First-principles data

Si₁₂Te₈₂Se₆ glass (at.%) / r2SCAN+rVV10 (remark: a learned potential made the glass) / harmonic lattice specific heat C_V at 100 K 0.172 J/g·K / harmonic lattice specific heat C_V at 150 K 0.192 J/g·K / harmonic lattice specific heat C_V at 200 K 0.203 J/g·K / harmonic lattice specific heat C_V at 250 K 0.208 J/g·K / harmonic lattice specific heat C_V at 300 K 0.212 J/g·K / harmonic lattice specific heat C_V at 400 K 0.216 J/g·K
Si₀.₈₂Al₀.₁₈O₀.₄₇₂N₀.₉₅₉ glass / r2SCAN+rVV10 (remark: a learned potential made the glass) / harmonic lattice specific heat C_V at 500 K 0.966 J/g·K / harmonic lattice specific heat C_V at 600 K 1.03 J/g·K
(In₂O₃)₀.₅₆₂(MgO)₀.₄₃₈ glass / r2SCAN+rVV10 (remark: a learned potential made the glass) / harmonic lattice specific heat C_V at 500 K 0.481 J/g·K / harmonic lattice specific heat C_V at 600 K 0.495 J/g·K
amorphous Si56B32Mg12 oxide / r2SCAN+rVV10 (remark: a learned potential made the glass) / harmonic lattice specific heat C_V at 500 K 1.05 J/g·K / harmonic lattice specific heat C_V at 600 K 1.12 J/g·K
Si₀.₇Zr₀.₂₁B₀.₀₉O₁.₅₂₁N₀.₂₉ glass / r2SCAN+rVV10 (remark: a learned potential made the glass) / harmonic lattice specific heat C_V at 100 K 0.222 J/g·K / harmonic lattice specific heat C_V at 150 K 0.351 J/g·K / harmonic lattice specific heat C_V at 200 K 0.460 J/g·K / harmonic lattice specific heat C_V at 250 K 0.551 J/g·K / harmonic lattice specific heat C_V at 300 K 0.627 J/g·K / harmonic lattice specific heat C_V at 400 K 0.742 J/g·K
amorphous Mg44Al34B14Si8 oxide / r2SCAN+rVV10 (remark: a learned potential made the glass) / harmonic lattice specific heat C_V at 100 K 0.267 J/g·K / harmonic lattice specific heat C_V at 150 K 0.455 J/g·K / harmonic lattice specific heat C_V at 200 K 0.613 J/g·K / harmonic lattice specific heat C_V at 250 K 0.741 J/g·K / harmonic lattice specific heat C_V at 300 K 0.841 J/g·K / harmonic lattice specific heat C_V at 400 K 0.981 J/g·K
(Nb₂O₅)₀.₄₄₉(TiO₂)₀.₃₃₃(ZrO₂)₀.₂₁₇ glass / r2SCAN+rVV10 (remark: a learned potential made the glass) / harmonic lattice specific heat C_V at 100 K 0.204 J/g·K / harmonic lattice specific heat C_V at 150 K 0.315 J/g·K / harmonic lattice specific heat C_V at 200 K 0.400 J/g·K / harmonic lattice specific heat C_V at 250 K 0.464 J/g·K / harmonic lattice specific heat C_V at 300 K 0.512 J/g·K / harmonic lattice specific heat C_V at 400 K 0.574 J/g·K
Co₇₆Sc₁₁Si₁₃ glass (at.%) / DFT-r2SCAN (remark: a learned potential made the glass) / harmonic lattice specific heat C_V at 100 K 0.248 J/g·K / harmonic lattice specific heat C_V at 150 K 0.338 J/g·K / harmonic lattice specific heat C_V at 200 K 0.385 J/g·K / harmonic lattice specific heat C_V at 250 K 0.411 J/g·K / harmonic lattice specific heat C_V at 300 K 0.427 J/g·K / harmonic lattice specific heat C_V at 400 K 0.444 J/g·K
(SiO₂)₀.₄₅₁(La₂O₃)₀.₂₂(HfO₂)₀.₃₂₉ glass / r2SCAN+rVV10 (remark: a learned potential made the glass) / harmonic lattice specific heat C_V at 100 K 0.163 J/g·K / harmonic lattice specific heat C_V at 150 K 0.236 J/g·K / harmonic lattice specific heat C_V at 200 K 0.292 J/g·K / harmonic lattice specific heat C_V at 250 K 0.335 J/g·K / harmonic lattice specific heat C_V at 300 K 0.368 J/g·K / harmonic lattice specific heat C_V at 400 K 0.413 J/g·K
Si₁₇B₇₄O₉ glass (at.%, ρ = 2.063 g/cm³) / r2SCAN+rVV10 (remark: a learned potential made the glass) / harmonic lattice specific heat C_V at 100 K 0.265 J/g·K / harmonic lattice specific heat C_V at 150 K 0.488 J/g·K / harmonic lattice specific heat C_V at 200 K 0.698 J/g·K / harmonic lattice specific heat C_V at 250 K 0.879 J/g·K / harmonic lattice specific heat C_V at 300 K 1.03 J/g·K / harmonic lattice specific heat C_V at 400 K 1.25 J/g·K
amorphous In61Ga26Sn13 oxide / r2SCAN+rVV10 (remark: a learned potential made the glass) / harmonic lattice specific heat C_V at 500 K 0.449 J/g·K / harmonic lattice specific heat C_V at 600 K 0.463 J/g·K
Fe₅₃Co₃₄Zr₁₃ glass (at.%) / DFT-r2SCAN (remark: a learned potential made the glass; some cells are partly ordered) / harmonic lattice specific heat C_V at 500 K 0.395 J/g·K / harmonic lattice specific heat C_V at 600 K 0.398 J/g·K
(Ga₂O₃)₀.₂₈₅(SnO₂)₀.₅₅₆(ZnO)₀.₁₁₉(Al₂O₃)₀.₀₄ glass / r2SCAN+rVV10 (remark: a learned potential made the glass) / harmonic lattice specific heat C_V at 500 K 0.516 J/g·K / harmonic lattice specific heat C_V at 600 K 0.534 J/g·K
Ge₁₄As₂₀Se₆₆ glass (at.%) / r2SCAN+rVV10 (remark: a learned potential made the glass) / harmonic lattice specific heat C_V at 100 K 0.220 J/g·K / harmonic lattice specific heat C_V at 150 K 0.264 J/g·K / harmonic lattice specific heat C_V at 200 K 0.286 J/g·K / harmonic lattice specific heat C_V at 250 K 0.298 J/g·K / harmonic lattice specific heat C_V at 300 K 0.305 J/g·K / harmonic lattice specific heat C_V at 400 K 0.313 J/g·K
Si₆₅N₃₅ glass (ρ = 2.564 g/cm³) / r2SCAN+rVV10 (remark: a learned potential made the glass) / harmonic lattice specific heat C_V at 500 K 0.903 J/g·K / harmonic lattice specific heat C_V at 600 K 0.949 J/g·K
Fe₄₃Co₃₂B₂₅ glass (at.%) / DFT-r2SCAN (remark: a learned potential made the glass) / harmonic lattice specific heat C_V at 500 K 0.515 J/g·K / harmonic lattice specific heat C_V at 600 K 0.525 J/g·K
Sb₃₀P₈Te₆₂ glass (at.%) / r2SCAN+rVV10 (remark: a learned potential made the glass) / harmonic lattice specific heat C_V at 100 K 0.173 J/g·K / harmonic lattice specific heat C_V at 150 K 0.191 J/g·K / harmonic lattice specific heat C_V at 200 K 0.199 J/g·K / harmonic lattice specific heat C_V at 250 K 0.203 J/g·K / harmonic lattice specific heat C_V at 300 K 0.205 J/g·K / harmonic lattice specific heat C_V at 400 K 0.208 J/g·K
amorphous As46Te54 / r2SCAN+rVV10 (remark: a learned potential made the glass) / harmonic lattice specific heat C_V at 100 K 0.187 J/g·K / harmonic lattice specific heat C_V at 150 K 0.213 J/g·K / harmonic lattice specific heat C_V at 200 K 0.224 J/g·K / harmonic lattice specific heat C_V at 250 K 0.230 J/g·K / harmonic lattice specific heat C_V at 300 K 0.233 J/g·K / harmonic lattice specific heat C_V at 400 K 0.237 J/g·K
Ge₃₁As₃₁S₃₈ glass (at.%) / r2SCAN+rVV10 (remark: a learned potential made the glass) / harmonic lattice specific heat C_V at 500 K 0.417 J/g·K / harmonic lattice specific heat C_V at 600 K 0.421 J/g·K
amorphous La60Zr40 oxynitride with 10% N / r2SCAN+rVV10 (remark: a learned potential made the glass) / harmonic lattice specific heat C_V at 100 K 0.173 J/g·K / harmonic lattice specific heat C_V at 150 K 0.251 J/g·K / harmonic lattice specific heat C_V at 200 K 0.305 J/g·K / harmonic lattice specific heat C_V at 250 K 0.342 J/g·K / harmonic lattice specific heat C_V at 300 K 0.368 J/g·K / harmonic lattice specific heat C_V at 400 K 0.399 J/g·K
GeO₂–TeO₂ glass (10 mol% GeO₂, 90 mol% TeO₂) / r2SCAN+rVV10 (remark: a learned potential made the glass) / harmonic lattice specific heat C_V at 500 K 0.437 J/g·K / harmonic lattice specific heat C_V at 600 K 0.451 J/g·K
Fe₇₂Nb₁₆B₁₂ glass (at.%) / DFT-r2SCAN (remark: a learned potential made the glass) / harmonic lattice specific heat C_V at 100 K 0.220 J/g·K / harmonic lattice specific heat C_V at 150 K 0.303 J/g·K / harmonic lattice specific heat C_V at 200 K 0.349 J/g·K / harmonic lattice specific heat C_V at 250 K 0.376 J/g·K / harmonic lattice specific heat C_V at 300 K 0.394 J/g·K / harmonic lattice specific heat C_V at 400 K 0.413 J/g·K
ZnO–In₂O₃–Ga₂O₃ glass (51.9 mol% ZnO, 24.4 mol% In₂O₃, 23.7 mol% Ga₂O₃) / r2SCAN+rVV10 (remark: a learned potential made the glass) / harmonic lattice specific heat C_V at 100 K 0.199 J/g·K / harmonic lattice specific heat C_V at 150 K 0.285 J/g·K / harmonic lattice specific heat C_V at 200 K 0.351 J/g·K / harmonic lattice specific heat C_V at 250 K 0.399 J/g·K / harmonic lattice specific heat C_V at 300 K 0.435 J/g·K / harmonic lattice specific heat C_V at 400 K 0.479 J/g·K
Si₉₃N₇ glass (ρ = 2.336 g/cm³) / r2SCAN+rVV10 (remark: a learned potential made the glass) / harmonic lattice specific heat C_V at 100 K 0.288 J/g·K / harmonic lattice specific heat C_V at 150 K 0.456 J/g·K / harmonic lattice specific heat C_V at 200 K 0.580 J/g·K / harmonic lattice specific heat C_V at 250 K 0.666 J/g·K / harmonic lattice specific heat C_V at 300 K 0.726 J/g·K / harmonic lattice specific heat C_V at 400 K 0.798 J/g·K